DFT results

[rev-vdW-DF2] MgSn5O6 (No. 99): lattice constant a = 3.865 Å, lattice constant c = 14.40 Å, density = 5.511 g/cm³, mean distance to the nearest neighbour = 2.178 Å, shortest distance from O to its first shell of neighbours = 1.981 Å, longest distance from O to its first shell of neighbours = 2.268 Å
[r2SCAN+D3(BJ)] Hf2ZrS3Se3 (P3m1): lattice constant a = 3.694 Å, lattice constant c = 18.09 Å, density = 6.067 g/cm³, mean distance to the nearest neighbour = 2.600 Å, shortest distance from Hf to its first shell of neighbours = 2.538 Å, longest distance from Hf to its first shell of neighbours = 2.664 Å
[GGA-PBEsol] BaCo2Bi2O (P4/mmm): density of states within about 0.2 eV of the Fermi level = 1.082 states/eV per atom, spin polarisation near the Fermi level = -27.76 %, largest spin moment on one atom = 1.378 μB
[PET-OMAD-S (machine-learned potential)] YSc2AlN4 (No. 119) (remark: without LO-TO splitting): highest zone-center phonon frequency = 629 cm⁻¹
[GGA-PBEsol] ScCu2GaO4 (C2/m) (remark: doubtful): hole mass (harmonic mean over directions) = 4.243 m_e
[GGA-PBEsol] Sc2GaIn3N6 (No. 8), (100) in-plane biaxial strain of -1%: energy relative to the unstrained cell = 2.447 meV/atom, mean in-plane stress, positive in tension = -3.332 GPa
[MACE-MPA-0 (machine-learned potential)] Fe8Co7Ni (No. 123), at a pressure of 6 GPa: volume = 11.4 Å³ per atom
[rigid-ion Morse (force field)] Mg2ZrO4 (Imma), +2% uniaxial strain along [010]: energy relative to the unstrained cell = 3.300 meV/atom, uniaxial stress, positive in tension = 4.397 GPa